VIrCo (P6₃/mmc, no. 194), -0.75% biaxial strain in the (0001) plane by SG4 → volume 12.0 Å³/atom
Zr4Ti2O3 (C2/m) by SCAN (remark: doubtful: it includes the strain energy of another functional's geometry) → energy of mixing from Ti2O and Zr2O in the P-3m1 structure 60.67 meV/atom